Task: estimate the hybrid DFT (HSE06) result for a Sb dopant on a S site in galena (PbS) in Fm3̄m, cubic.
Answer: d_min(Sb–Pb), q = -1 3.00 Å and distance of the Sb atom from the lattice site, charge -1 0.02 Å